First-principles data

Mg-doped zincblende AlN (18.8% cation substitution) with charge-compensating vacancies on 6.25% of the N sites, 0 GPa, Al39Mg9N45 quasirandom supercell, single configuration by HSE06 on r2SCAN+rVV10 geometries (remark: not checked against measurements) → valence band offset relative to the wurtzite phase (anion-aligned) 0.09 eV, conduction band minimum relative to that of the wurtzite phase, anion-aligned 0.16 eV
zinc blende Zn0.67Mg0.33O with Ca on 16.7% of the cation sites, stress-free, one quasi-random Zn24Mg16Ca8O48 cell by HSE06 on r2SCAN+rVV10 geometries (remark: not checked against measurements) → valence band offset relative to the wurtzite phase (anion-aligned) 0.03 eV, conduction band minimum relative to that of the wurtzite phase, anion-aligned -0.11 eV
Li-P co-doped h-BN-like GaN (12.5% Li, 12.5% P of cation sites), constrained to be planar, 0 GPa, Ga36Li6P6N48 quasirandom supercell, single configuration by HSE06 on r2SCAN+rVV10 geometries (remark: not checked against measurements) → valence band offset relative to the wurtzite phase (anion-aligned) 0.16 eV, conduction band minimum relative to that of the wurtzite phase, anion-aligned -0.49 eV
layered hexagonal (held flat) AlN with B on 8.33% of the cation sites and La on 8.33% of the cation sites, stress-free, one quasi-random Al40B4La4N48 cell by HSE06 on r2SCAN+rVV10 geometries (remark: not checked against measurements) → valence band offset relative to the wurtzite phase (anion-aligned) 0.08 eV, conduction band minimum relative to that of the wurtzite phase, anion-aligned -0.42 eV
rock salt Zn0.67Mg0.33O with Ga on 4.17% of the cation sites and compensating vacancies on 2.08% of the cation sites, stress-free, one quasi-random Zn29Mg16Ga2O48 cell by HSE06 on r2SCAN+rVV10 geometries (remark: not checked against measurements) → valence band offset relative to the wurtzite phase (anion-aligned) -0.23 eV, conduction band minimum relative to that of the wurtzite phase, anion-aligned 0.62 eV